{"formula": "barium hafnium sulfide (BaHfS3)", "sg": "Pnma, orthorhombic", "case": "(001) surface, t_film = 6.9 Å", "xc": "PET-OMat-S (machine-learned potential)", "remark": "doubtful: the cells may differ in a second way, such as a distortion that only some of them made, so their differences needn't come from the stated change", "surface energy σ [J m⁻²]": 0.4}
{"formula": "Rb2NiBr5", "sg": "I4mm, tetragonal", "case": "(100) surface, t_film = 11.1 Å", "xc": "r2SCAN+rVV10", "remark": "doubtful: it includes the strain energy of another functional's geometry", "surface energy σ [J m⁻²]": 0.2}
{"formula": "Cs2NbCl4I2", "sg": "I4/mmm", "case": "(100) surface, 7.7 Å film", "xc": "r2SCAN meta-GGA", "surface energy σ [J m⁻²]": 0.1}
{"formula": "Zr4ZnInC2", "sg": "P-6m2, hexagonal", "case": "(11-20) surface, t_film = 5.0 Å", "xc": "PET-OMat-S (machine-learned potential)", "surface energy σ [J m⁻²]": 1.8}
{"formula": "RbNa4I5", "sg": "C2/m, monoclinic", "case": "(010) surface, t_film = 6.9 Å", "xc": "r2SCAN meta-GGA", "surface energy σ [J m⁻²]": 0.2}
{"formula": "Zr5Ru4Ni", "sg": "P4/mmm, tetragonal", "case": "(110) surface, t_film = 9.1 Å", "xc": "r2SCAN+rVV10", "remark": "doubtful: it includes the strain energy of another functional's geometry", "surface energy σ [J m⁻²]": 2.3}
{"formula": "Rb2PtTe2", "sg": "Immm, orthorhombic", "case": "(100) surface, t_film = 8.0 Å", "xc": "HSE06 hybrid DFT", "remark": "doubtful: it includes the strain energy of another functional's geometry", "surface energy σ [J m⁻²]": 0.7}
{"formula": "α-ruthenium tetraphosphide", "sg": "P2_1/c, monoclinic", "case": "(010) surface, t_film = 11.6 Å", "xc": "HSE06 hybrid DFT", "surface energy σ [J m⁻²]": 1.9}
{"formula": "HfAuAl", "sg": "P-62m, hexagonal", "case": "(10-10) surface, t_film = 5.8 Å", "xc": "DFT (PBEsol)", "surface energy σ [J m⁻²]": 2.2}
{"formula": "RbGeSbBr6", "sg": "P312", "case": "(11-20) surface, 7.2 Å film", "xc": "DFT (PBEsol)", "surface energy σ [J m⁻²]": 0.1}
{"formula": "Ti4Pt5Zn", "sg": "P4/mmm, tetragonal", "case": "(110) surface, t_film = 7.9 Å", "xc": "SevenNet-l3i5 (machine-learned potential)", "surface energy σ [J m⁻²]": 1.3}
{"formula": "V5Cr4", "sg": "I4/mmm", "case": "(110) surface, 12.3 Å film", "xc": "DFT (PBEsol)", "surface energy σ [J m⁻²]": 3.1}
{"formula": "CsNa2H2F", "sg": "Immm", "case": "(010) surface, 4.6 Å film", "xc": "r2SCAN+rVV10", "surface energy σ [J m⁻²]": 0.3}
{"formula": "magnesium orthogermanate (Mg2GeO4)", "sg": "Fddd, orthorhombic", "case": "(001) surface, t_film = 13.5 Å", "xc": "HISS", "remark": "doubtful: it includes the strain energy of another functional's geometry", "surface energy σ [J m⁻²]": 1.2}
{"formula": "Lu4Hf3O12", "sg": "P-1, triclinic", "case": "(100) surface, t_film = 12.0 Å", "xc": "SevenNet-l3i5 (machine-learned potential)", "surface energy σ [J m⁻²]": 1.3}
{"formula": "Ti5MnIr6", "sg": "P2/m", "case": "(001) surface, 19.8 Å film", "xc": "HISS", "remark": "not the ground state; doubtful: it includes the strain energy of another functional's geometry", "surface energy σ [J m⁻²]": 2.4}
{"formula": "alpha-uranium trioxide", "sg": "P-3m1, trigonal", "case": "(10-10) surface, t_film = 19.5 Å", "xc": "SevenNet-0 (machine-learned potential)", "surface energy σ [J m⁻²]": 0.4}
{"formula": "Na2Ta2SeS3", "sg": "P3m1", "case": "(11-20) surface, 5.1 Å film", "xc": "HSE06 hybrid DFT", "remark": "doubtful: it includes the strain energy of another functional's geometry", "surface energy σ [J m⁻²]": 1.1}
{"formula": "chalcopyrite InGaSb2", "case": "(110) surface, t_film = 13.4 Å", "xc": "DFT (PBEsol)", "surface energy σ [J m⁻²]": 0.5}
{"formula": "CoVO4", "sg": "C2/m", "case": "(100) surface, 16.6 Å film", "xc": "PET-OMat-S (machine-learned potential)", "surface energy σ [J m⁻²]": 0.7}
{"formula": "CaPtGeSi2", "sg": "I4mm, tetragonal", "case": "(100) surface, t_film = 8.5 Å", "xc": "DFT-LDA", "remark": "doubtful: it includes the strain energy of another functional's geometry", "surface energy σ [J m⁻²]": 1.1}
{"formula": "Ba2PdCuP2", "sg": "P-6m2", "case": "(11-20) surface, 4.2 Å film", "xc": "r2SCAN meta-GGA", "surface energy σ [J m⁻²]": 0.8}
{"formula": "silver indium selenide (AgInSe2)", "sg": "R-3m, rhombohedral", "case": "(11-20) surface, t_film = 3.9 Å", "xc": "DFT (PBEsol)", "surface energy σ [J m⁻²]": 0.2}
{"formula": "ZrMoSi", "sg": "Pnma", "case": "(010) surface, 5.2 Å film", "xc": "r2SCAN+SOC", "surface energy σ [J m⁻²]": 2.7}